According to HSE06 on r2SCAN geometries, an O atom (bonded to 1 In, 1 Ga and 1 Zn; 3.60 Å from the defect) at interstitial H (charge -1; as a hydroxyl; nearest metals Zn at 2.5 Å, Zn at 2.5 Å, In at 2.6 Å, Ga at 2.7 Å and Ga at 2.9 Å) in low-density a-InGaZnO4 (ρ = 5.53 g/cm³) (remark: such values missed their lab check; a learned potential made the glass; metals trap two of the electrons, and in HSE06 such forms are almost never as stable as charge +1) has a C_Q (e²qQ/h) of ¹⁷O of 5.94 MHz.